Calculated properties

At the PBEsol on HSE06 geometries level, the N_{O} defect in rocksalt magnesium monoxide (charge +2, spin 1/2, about C2v symmetry, nucleus: Mg with 6 O at 2.04 to 2.29 Å, 3.06 Å from the atom with the most spin, mean of 2 alike) (remark: this charge is never the stable one) shows a ²⁵Mg quadrupolar coupling constant C_Q of 5.67 MHz and a Voronoi spin population of the atom of 0.007 electrons.